Calculated properties

* NaAlGe (P4/nmm, no. 129): revPBE lattice constant a 4.220 Å, lattice constant c 7.535 Å [experiment: a = 4.163, c = 7.415 Å (anti-PbFCl type, single crystal, single-crystal XRD)]